DFT results

Ba2SeSO6 (#6) by DFT-PBEsol => m_h* (harmonic average over directions) 2.710 m_0, G_H 27.49 GPa, Hill-averaged Young's modulus 70.18 GPa, frequency of the highest optical mode at Γ in the computed cell 915.2 cm^-1, ΔE_mix vs. P21/m BaSO3 and P21/m BaSeO3 0.546 meV atom⁻¹, ν_H 0.277
1T-SnSSe, nanosheet, 1 layer by revTPSS => m_h* (harmonic average over directions) 0.355 m_0
Na4RuIrO6 (#5) by DFT-PBE (remark: doubtful: the gap is so narrow that the bands may be inverted) => m_h* (harmonic average over directions) 2.116 m_0
PbCdSe2 (Pmn21) by DFT-PBE => m_h* (harmonic average over directions) 0.339 m_0
ordered SrSe0.75S0.25 (#221) by DFT (LDA) => m_h* (harmonic average over directions) 0.394 m_0, G_H 32.61 GPa, Hill-averaged Young's modulus 80.87 GPa, frequency of the highest optical mode at Γ in the computed cell 173.1 cm^-1, ΔE_mix vs. Fm-3m SrSe and Fm-3m SrS 10.41 meV atom⁻¹, ν_H 0.240
SrPbZrTiO6 (#82) by DFT-PBEsol (remark: doubtful) => m_h* (harmonic average over directions) 1.248 m_0
ordered In0.25Ga0.5Al0.25P (#38) by SCAN => m_h* (harmonic average over directions) 0.262 m_0
La8O4Se7S (#1) by PBEsol+D3(BJ) => m_h* (harmonic average over directions) 0.740 m_0
Ge2BiSb3Te8 (#6) by rev-vdW-DF2 (remark: doubtful: the gap is so narrow that the bands may be inverted) => m_h* (harmonic average over directions) 0.147 m_0
AlNbO4 (#65) by mBJ => m_h* (harmonic average over directions) 1.942 m_0
ordered ZnIn0.5Ga0.5AlO4 (#12) by PBE+D3(BJ) (remark: doubtful) => m_h* (harmonic average over directions) 2.145 m_0
ScInAl2Zn2O8 (#6) by DFT-PBE (remark: doubtful) => m_h* (harmonic average over directions) 1.936 m_0
BeZnCdTe3 (#9) by DFT-PBEsol => m_h* (harmonic average over directions) 0.235 m_0, G_H 23.44 GPa, Hill-averaged Young's modulus 60.74 GPa, frequency of the highest optical mode at Γ in the computed cell 454.1 cm^-1, ΔE_mix vs. Imm2 BeZn2Te3 and Imm2 BeCd2Te3 3.639 meV atom⁻¹, ν_H 0.296
BaSrZrSnO6 (#139) by DFT-r2SCAN (remark: doubtful) => m_h* (harmonic average over directions) 1.373 m_0
BeTe (#216) by GLLB-SC => m_h* (harmonic average over directions) 0.295 m_0
MoSSe (#186), nanosheet, 2 layers by optB88-vdW => m_h* (harmonic average over directions) 1.173 m_0
FeC2N2Te2 (#12), nanosheet, 2 layers by rev-vdW-DF2 (remark: doubtful) => m_h* (harmonic average over directions) 1.743 m_0
Al4SiO8 (#12) by DFT (LDA) => m_h* (harmonic average over directions) 7.045 m_0
Zn2SnSiN4 (Pc) by revPBE => m_h* (harmonic average over directions) 0.934 m_0
HfZrSn2O8 (I-4) by revPBE => m_h* (harmonic average over directions) 2.224 m_0
BiSb5Te9 (#8), nanosheet, 1 layer by PBE+D3(BJ) => m_h* (harmonic average over directions) 0.481 m_0
SrSnO2 (#14) by DFT-PBEsol => m_h* (harmonic average over directions) 0.587 m_0
ordered SrHf0.5Zr0.5O3 (#160) by DFT-PBEsol => m_h* (harmonic average over directions) 1.302 m_0
Mo4SeS3Te4, sheet by DFT-PBEsol (remark: doubtful) => m_h* (harmonic average over directions) 7.098 m_0